Simulation summary

| compound | space group | system | expt. | functional | remark | result |
|---|---|---|---|---|---|---|
| tetragonal Se₃MoO₁₂ | P4mm | - | - | PET-MAD-S 1.6 (machine-learned potential) | - | min. optical phonon freq. at Γ (imag. as negative) -276.6 cm-1 |
| LiAgB2Si2 | P-3m1 | - | - | PET-OMat-S (machine-learned potential) | - | min. optical phonon freq. at Γ (imag. as negative) -66.86 cm-1 |
| tetragonal ScAsO₄ | I4̄ | - | - | r2SCAN meta-GGA | - | effective mass of electrons 0.85 m₀ |
| InAlN2 | P3m1 | - | - | r2SCAN meta-GGA | - | directional harmonic mean hole mass ⟨1/m_h*⟩⁻¹ 0.493 m₀; G_H 81.89 GPa; Young's modulus (Voigt–Reuss–Hill average) 211.5 GPa; elastic stiffness c11 278.2 GPa; elastic stiffness c12 111.5 GPa |
| trigonal InGa₃Se₃S | P3m1 | biaxial ε_∥ = +1%, (0001) plane | - | MS2 | - | calculated lowest direct bandgap 0.875 eV |
| hexagonal ordered Hf₀.₅Zr₀.₅N | P6̄m2 | +2.4% uniaxial deformation along [0001] | - | r2SCAN meta-GGA | doubtful | mean magnitude of the group velocity on the Fermi surface 5.664 10⁵ m/s |
| rhombohedral Sb₂Se₂Te | R3̄m | - | - | PET-OMAD-S+D3(BJ) (machine-learned potential) | without LO-TO splitting | highest Γ-point phonon frequency 186 cm-1 |
| TaMoC2 | Imm2 | - | - | GGA-PBEsol | - | V/N 11 Å3/atom |
| monoclinic AgIn₄AuSn₄ | C2 | +2.4% biaxial strain in (010), no Poisson relaxation | - | PET-OMat-S (machine-learned potential) | - | strain energy per atom 8.777 meV per atom; average in-plane stress (σ_xx + σ_yy)/2 (tensile > 0) 2.055 GPa |
| B19 TiPt | - | using the MoPt cell parameters | - | DFT-LDA | - | DOS within ~0.2 eV of E_F 1.010 states/eV per atom; mean magnitude of the group velocity on the Fermi surface 3.309 10⁵ m/s |
| hexagonal InGaO₃ | P6₃/mmc | - | InGaO3 (β-Ga2O3 type, C2/m): band gap = 3.3 eV (approximate) | GW (G0W0@PBE) | - | calculated lowest direct bandgap 2.688 eV |
| orthorhombic Dy₄Ni₁₃C₄ | Cmmm | - | - | GGA-PBE | - | lattice parameter along the a axis 11.71 Å; b lattice parameter 11.97 Å; unit-cell edge length c 3.854 Å |
| rhombohedral ordered Mg₀.₅Zn₀.₅Se | R3m | - | - | GGA-PBEsol | - | mass density 4.242 g/cm3; average nearest-neighbor distance 2.482 Å; lattice parameter along the a axis 4.082 Å; unit-cell edge length c 40.29 Å; average distance from the Se site to its 4 nearest neighbors 2.507 Å |
| HfZr2SiO8 | I-4 | - | - | GGA-PBE | - | lattice parameter along the a axis 4.983 Å; unit-cell edge length c 10.52 Å; mass density 6.574 g/cm3; average nearest-neighbor distance 1.894 Å; shortest Hf–neighbor distance in the first coordination shell 2.026 Å; longest center-to-vertex distance in the Hf coordination polyhedron 2.026 Å |
| trigonal AlCoNi | P3m1 | using the FeCoNi cell parameters | - | GGA-PBE | - | average nearest-neighbor distance 2.426 Å; average distance from the Al site to its 8 nearest neighbors 2.436 Å |
| orthorhombic BiVTe₄ | Cmmm | under 0.5 GPa | - | GGA-PBE | - | DOS within ~0.2 eV of E_F 0.877 states/eV per atom; near-E_F spin polarization 32.16 %; maximum spin magnetic moment on a single atom 1.448 Bohr magnetons |